First-principles data

largely disordered Tl3Hf deposited on a-ZrO2 by r²SCAN (remark: a learned potential made the glass) => separated-electrode WF 3.624 eV, work of adhesion Wad for rigid separation 1.410 J/m²